Simulation summary

quartz (SiO2) (space group P3_221), vanadium replacing silicon, spin magnetic moments of 1 and 2 μB in charge states 0 and -1, respectively by DD-r2SCAN (remark: such values missed their lab check) => 0 K emission peak width (FWHM) for capture of a CBM electron by the 0 charge state 0.72 eV, emission linewidth at 0 K for hole capture by the -1 charge state 0.71 eV
monoclinic HfO2 (space group P21/c), interstitial Ir, net spin 1 μB at charge 0 and 0 μB at charge -1, in a metastable form at charge 0 by HISS (remark: one charge is never the lowest (negative U); such values missed their lab check) => 0 K emission peak width (FWHM) for capture of a CBM electron by the 0 charge state 0.53 eV
4H-SiC (space group P6_3mc), silicon divacancy (V_Si–V_Si), on hexagonal and quasi-cubic Si lattice sites, respectively, total spin moment 6 μB in the -2 charge state and 5 μB in the -3 charge state, a metastable rather than ground state in the -2 and -3 charge states by DFT-r2SCAN (remark: the same atoms are lower as another defect; the pair isn't bound at some charges; such values missed their lab check) => emission linewidth at 0 K for hole capture by the -3 charge state 0.35 eV
diamond-cubic Ge (space group Fd-3m), antimony–vacancy pair (Sb_Ge–V_Ge), spin magnetic moments of 1 and 2 μB in charge states 0 and -1, respectively by DD-r2SCAN (remark: the spin is unsure; depends on the cell's size; such values missed their lab check) => 0 K emission peak width (FWHM) for capture of a CBM electron by the 0 charge state 0.04 eV, emission linewidth at 0 K for hole capture by the -1 charge state 0.01 eV
beta-Si3N4, hydrogen–oxygen defect pair (H_i–O_i), spin-polarized, total moment 1 μB at charge state -2 and 0 μB at charge state -3, not the lowest-energy structure but a metastable one at charge state -2 by DFT-HSE06 (remark: one charge is never the lowest (negative U); the pair isn't bound at some charges; such values missed their lab check) => 0 K emission peak width (FWHM) for capture of a CBM electron by the -2 charge state 0.79 eV, emission linewidth at 0 K for hole capture by the -3 charge state 0.58 eV
hexagonal GaN, rhodium interstitial defect, spin magnetic moments of 1 and 2 μB in charge states +2 and +1, respectively by DD-r2SCAN (remark: such values missed their lab check) => 0 K emission peak width (FWHM) for capture of a CBM electron by the +2 charge state 0.44 eV, emission linewidth at 0 K for hole capture by the +1 charge state 0.38 eV
diamond cubic Si (space group Fd-3m), vacancy–fluorine defect pair (V_Si–F_i), spin magnetic moments of 1 and 2 μB in charge states 0 and -1, respectively by DD-r2SCAN (remark: a lower electronic state was found; the spin is unsure; such values missed their lab check) => emission linewidth at 0 K for hole capture by the -1 charge state 0.10 eV
monoclinic ZrO2 (space group P2_1/c), tellurium replacing oxygen, on O bonded to 3 Zr at 2.09 Å on average, magnetization 0 μB per cell at charge +2 and 1 μB per cell at charge +1, not the lowest-energy form at charge +1 by DD-r2SCAN (remark: it has rearranged away from the named sites; one charge is never the lowest (negative U); such values missed their lab check) => 0 K emission peak width (FWHM) for capture of a CBM electron by the +2 charge state 0.51 eV
zinc-blende Si0.5Ge0.5, cobalt replacing silicon, chemically ordered alloy, total spin moment of 2 μ_B in the -1 charge state and 3 μ_B in the -2 charge state by HISS (remark: such values missed their lab check) => 0 K emission peak width (FWHM) for capture of a CBM electron by the -1 charge state 0.12 eV
beta-Ga2O3, copper replacing gallium, on Ga bonded to 6 O at 2.00 Å on average, magnetization 2 μB per cell at charge 0 and 1 μB per cell at charge -1 by HISS (remark: the host also self-traps holes; such values missed their lab check) => emission linewidth at 0 K for hole capture by the -1 charge state 0.54 eV
alpha-Al2O3, ruthenium interstitial defect, spin magnetic moments of 1 and 2 μB in charge states +1 and 0, respectively by DFT-r2SCAN (remark: the spin is unsure; such values missed their lab check) => emission linewidth at 0 K for hole capture by the 0 charge state 0.74 eV